HSE12s run on Chevrel-phase YMo6S8 [R-3], neutral S vacancy (next to 4 Mo), 30-atom cell finished: density of states within about 0.4 eV of the Fermi energy = 0.248 states/eV per atom
DFT (r2SCAN) run on InGa2AlAs4 [Pm], Hg substituting for Ga (site 2 of 2), 1 in 8 finished: cell length a = 7.128 Å, lattice parameter b = 4.108 Å, c = 7.103 Å, average nearest-neighbor distance at the 4-coordinate dopant site = 2.620 Å, relative change in volume per atom = 1.200 %
PET-OMat-S (machine-learned potential) run on Fe7Pt [Im-3m], neutral Fe vacancy (next to 6 Fe and 2 Pt), 32-atom cell, Pt-rich finished: defect formation enthalpy ΔHf = 1.71 eV
PET-MAD-S 1.6 (machine-learned potential) run on Pt2La8Se2Te3S [C2/m] finished: average volume per atom = 30.3 Å³/atom
DFT-LDA run on Ba4GeP [P4/mmm], As substituting for P, 1 in 4 finished: density of states within about 0.4 eV of the Fermi energy = 0.937 states/eV per atom
DFT (PBEsol) run on CmAs [Fm-3m], (001) face, film thickness 5.8 Å (remark: doubtful) finished: spin polarization around the Fermi energy = 32.36 %
TM run on Ir4WTa3 [Pmmm], Ag dopant on an Ir site (AgIr) (next to 4 Ir and 8 Ta), 1 in every 16 substituted (remark: doubtful: it includes the strain energy of another functional's geometry) finished: substitutional energy = 1.89 eV
WC run on Cd3Mg2Te5 [Imm2], (100) face, film thickness 4.6 Å finished: E_vac − E_VBM = 5.58 eV
DFT (r2SCAN) run on Ga3PtSr3Ge2 [P-62m] (remark: without LO-TO splitting) finished: highest-frequency Γ mode without LO–TO splitting = 188 cm-1
DFT (PBEsol) run on CsRbLi2Mo2O8 [P3] (remark: doubtful) finished: average electron effective mass = 5.58 m_e
hybrid DFT (HSE06) run on SrRh2P2 [I4/mmm], S substituting for P, 1 in 10 (remark: doubtful: it includes the strain energy of another functional's geometry) finished: substitutional energy = -0.03 eV
DFT (PBEsol) run on In2Au2CuCo [C2/m] finished: density of states within about 0.4 eV of the Fermi energy = 0.463 states/eV per atom, energy of mixing ΔE_mix (reference states: CuAuIn and CoAuIn, both in space group Imma) = -28.30 meV per atom